Calculated properties

monoclinic Br6K3Lu (space group P21/c, No. 14) by r²SCAN+rVV10 → energy of formation -2.0 eV per atom
cubic Cs2I6LuNa (space group Fm-3m, No. 225) by r²SCAN+rVV10 → energy of formation -1.6 eV per atom
rhombohedral BiCd2O6Tl (space group R3, No. 146) by r2SCAN → energy of formation -1.1 eV per atom
monoclinic O6Re2Sb (space group C2/c, No. 15) by r2SCAN → energy of formation -1.6 eV per atom